DFT results

Tl<sub>2</sub>HgPdCl<sub>6</sub> (space group C2/m) by r2SCAN+rVV10 shifted to the HSE06 gap → onset of direct absorption at 1 per μm 2.84 eV, theoretical onset above band gap 0.17 eV, onset of direct absorption at 10 per μm 2.88 eV, direct absorption at 589 nm 0.00 per μm, efficiency of an ideal solar cell 0.5 μm thick by direct absorption 5.9 %
ZrZnPN (space group R-3m) by DFT (r2SCAN) → hole mass (in the ab plane) 0.27 m_e, hole mass (along c) 0.91 m_e
Rb<sub>2</sub>IrBr<sub>4</sub>F<sub>2</sub> (space group I4/mmm) by r2SCAN+rVV10 → site moments (Ir) 0.49 μB, site moments (F) 0.08 μB
protactinium(V) bromide (PaBr<sub>5</sub>) (space group P2<sub>1</sub>/c) by r2SCAN+rVV10 → mean Bader basin volume (Pa) 19.1 Å³, mean Bader basin volume (Br) 38.2 Å³
Pt2AuIn (space group I4/mmm) by DFT (r2SCAN) → nearest neighbours (Pt–Au) 2.85 Å, nearest neighbours (Pt–In) 2.85 Å
C<sub>5</sub>H<sub>8</sub>N<sub>2</sub> (space group P2<sub>1</sub>/c) by r2SCAN+rVV10 → formation energy -0.09 eV/atom
Li<sub>3</sub>AuSe<sub>2</sub> (space group Ibam) by DFT (r2SCAN) → hole mass (along c) 0.63 m_e, hole mass (along b) 0.85 m_e, hole mass (along a) 0.90 m_e
KScP2O7 (space group P21/c) by DFT (r2SCAN) → quadrupole coupling size (Sc) 8.27 MHz, highest NQR line (Sc) 1.72 MHz
Pd4Au3Bi2 (space group C2/m) by DFT (r2SCAN) → colour CIELAB (L*) 79, colour CIELAB (a*) 1, colour CIELAB (b*) 6, colour CIELAB (C*) 6
TaS2 (space group C2/m) by r2SCAN+rVV10 → formation energy -1.19 eV/atom; vs experimental value: TaS2 (hexagonal): formation enthalpy -354 kJ/mol (298 K)
Zr<sub>3</sub>VFe<sub>4</sub> (space group P4/mmm) by DFT (r2SCAN) → field gradient Vzz (V) -0.59 ×10²¹ V/m², field gradient's asymmetry (V) 0.00, quadrupole coupling size (V) 0.743 MHz, highest NQR line (V) 0.159 MHz
Hf6MnFe5 (space group Immm) by DFT (r2SCAN) → resistivity times mean free path along worst axis 22.8 ×10⁻¹⁶ Ω m²